First-principles data

Task: estimate the GGA-PBEsol result for GeSi3C4 in Cm (+1.5% shear strain between [001] and [010]).
Answer: energy relative to the unstrained cell 1.398 meV/atom and shear stress 2.751 GPa

Q: What does Tersoff (force field) give for GeSi5 in P3m1 (+2.25% biaxial strain in the (0001) plane, other dimensions held)?
A: The energy relative to the unstrained cell is 14.39 meV/atom and the mean in-plane stress, positive in tension is 4.783 GPa.

Q: What does rev-vdW-DF2 give for Zn3GeO4 in R3m (+1.5% biaxial strain in the (0001) plane, other dimensions held)?
A: The energy relative to the unstrained cell is 4.587 meV/atom and the mean in-plane stress, positive in tension is 4.101 GPa.

Q: What does GGA-PBEsol give for monoclinic LaLuY2O6 in #6 (-1% uniaxial strain along [010])?
A: The energy relative to the unstrained cell is 0.322 meV/atom and the uniaxial stress, positive in tension is -0.742 GPa.

Q: What does PET-OMat-S (machine-learned potential) give for a sheet of CuNiO4 (+3% biaxial strain in its plane)?
A: The energy relative to the unstrained cell is 15.01 meV/atom and the mean in-plane stress, positive in tension is 3.122 N/m.

Task: estimate the r2SCAN+D3(BJ) result for monoclinic Bi2Sb4SeTe8 in #8 (+1.5% biaxial strain in the (100) plane).
Answer: energy relative to the unstrained cell 2.039 meV/atom and mean in-plane stress, positive in tension 0.648 GPa

Task: estimate the revPBE result for tetragonal ZnCu2 in #139 (+1% biaxial strain in the (001) plane) (remark: doubtful).
Answer: energy relative to the unstrained cell 0.264 meV/atom

Task: estimate the GGA-PBE result for cubic Si4GeC3 in #215 (-0.5% uniaxial strain along [111]).
Answer: energy relative to the unstrained cell 0.331 meV/atom and uniaxial stress, positive in tension -1.454 GPa